Calculated properties

Pt₆PbAl (P4/mmm) | DFT-r2SCAN | calculated bandgap: 0.00 eV
Y₆In₃O₂ (I4/mmm), biaxially strained by +2.4% in the (001) plane | HISS | density of electronic states g(E) within roughly 0.4 eV on either side of the Fermi level: 0.313 states/eV per atom | energy relative to the unstrained structure: 9.565 meV per atom | average in-plane normal stress (+ tensile, − compressive): 2.903 GPa
TaNbSn4 (I422) | DFT-HSE06 (remark: without LO-TO splitting) | highest-frequency Γ mode without LO–TO splitting: 228 cm^-1
AcLaTl₂Te₃Se (Cm), Cm atomic arrangement with 50% mixed pairs | DFT-r2SCAN | effective mass of electrons: 0.78 m_0
CuPt-ordered In2AsSb (R3m) | DFT-r2SCAN | relative energy E_rel (reference: P4/nmm structure): -235.6 meV per atom
Ta₂Co₂SiGe (Pm), with the lattice vectors of Ta₂Pt₂SiGe | r2SCAN+rVV10 | density of electronic states g(E) within roughly 0.2 eV on either side of the Fermi level: 0.756 states/eV per atom
CoHgF2 (R-3m), spins tetrahedral | DFT-PBEsol | magnetization M: 0.00 Bohr magnetons per atom
YMn₂SnSi (I4mm), +2% [110] uniaxial strain, lateral dimensions fixed | DFT-r2SCAN | density of electronic states g(E) within roughly 0.4 eV on either side of the Fermi level: 0.561 states/eV per atom | max. atomic spin moment m_s: 2.668 μ_B
WNbSeTe₃ (P3m1) | HSE12s | calculated bandgap: 0.00 eV
Cr₃Fe₇Ni₂Pd₂ (P4mm) | SevenNet-0 (machine-learned potential) | shear modulus (VRH average): 48.52 GPa | modulus of elasticity (Hill average): 132.6 GPa | elastic tensor component C11: 268.5 GPa | elastic tensor component C12: 56.87 GPa | elastic tensor component C13: 176.8 GPa | elastic tensor component C33: 215.3 GPa
CrFe₆Ge₆ (P6/mmm) | DFT-PBEsol | atomic volume: 12.9 A^3/atom
CdIn2GeP4 (I-42m) | DFT-r2SCAN | E_form: -0.26 eV per atom